amorphous InGaZnO4 of low density (5.53 g/cm³), In atom (neighbours O at 2.10, 2.12, 2.14 and 2.23 Å; H at 1.81 Å; nearest metal Ga at 3.16 Å; 1.81 Å from the defect) at interstitial H (charge -1; as H on metal; nearest metals In at 1.8 Å, In at 2.1 Å, Zn at 2.9 Å, In at 3.4 Å and In at 3.5 Å) by HSE06 on r²SCAN geometries (remark: such values missed their lab check, which had only other elements; a learned potential made the glass; usually not the lowest form at this charge) → quadrupole coupling C_Q of ¹¹⁵In -113 MHz, field-gradient asymmetry η 0.46
amorphous indium gallium oxide with an atomic In:Ga ratio of 3:1, In atom (bonded to 4 O at 1.97 to 2.10 Å), no defects, quench #4 by LAK on r²SCAN geometries (remark: such values missed their lab check, which had only other elements; a learned potential made the glass) → quadrupole coupling C_Q of ¹¹⁵In -298 MHz
amorphous phase of In-Ga-Zn-O with 2:1:1 cation stoichiometry, In atom (bonded to 4 O; 3.33 Å from the defect) at an O vacancy (charge +2; the missing O was bonded to 3 In and 1 Zn; nearest metals In at 2.2 Å, In at 2.6 Å, Zn at 2.7 Å, In at 2.7 Å and In at 3.3 Å) by LAK on r²SCAN geometries (remark: such values missed their lab check, which had only other elements; a learned potential made the glass; includes a lasting rearrangement of the glass) → quadrupole coupling C_Q of ¹¹⁵In -242 MHz
amorphous phase of In-Ga-Zn-O with 10:1:1 cation stoichiometry, In atom (bonded to 5 O; 3.14 Å from the defect) at an O vacancy holding one H (charge +1; as H on metal; the missing O was bonded to 2 In and 1 Ga; nearest metals Ga at 2.0 Å, In at 2.4 Å, In at 2.7 Å, In at 3.1 Å and In at 3.3 Å) by LAK on r²SCAN geometries (remark: such values missed their lab check, which had only other elements; a learned potential made the glass) → quadrupole coupling C_Q of ¹¹⁵In -112 MHz